| formula | space group | case | functional | remark | result |
|---|---|---|---|---|---|
| InHOSe | P21/m, No. 11 | - | HLE16 | - | direction-averaged optical dielectric constant 4.316; directionally averaged long-wavelength refractive index 2.078 |
| BaSb2O6 | C2/m | - | DFT-PBEsol | - | direction-averaged optical dielectric constant 3.751; directionally averaged long-wavelength refractive index 1.937 |
| CaTlO6I | P312, No. 149 | - | AK13 | - | direction-averaged optical dielectric constant 3.455; directionally averaged long-wavelength refractive index 1.859 |
| ordered TlCl0.4Br0.6 | C2/m, No. 12 | - | DFT-r2SCAN | - | direction-averaged optical dielectric constant 4.353; directionally averaged long-wavelength refractive index 2.086 |
| Sr4Sb2O | I4mm | on the lattice of Sr4Bi2O | DFT-PBEsol | doubtful | direction-averaged optical dielectric constant 8.588; directionally averaged long-wavelength refractive index 2.931 |
| ordered Cs0.2K0.8H | C2/m, No. 12 | - | r2SCAN+D3(BJ) | - | direction-averaged optical dielectric constant 2.669; directionally averaged long-wavelength refractive index 1.634 |
| Mg2AlGa3O8 | Cm | - | DFT-PBEsol | - | direction-averaged optical dielectric constant 3.964; directionally averaged long-wavelength refractive index 1.991 |
| CsHS | R3m, No. 160 | - | DFT-r2SCAN | - | direction-averaged optical dielectric constant 2.691; directionally averaged long-wavelength refractive index 1.641; birefringence Δn (ne − no) -0.081 |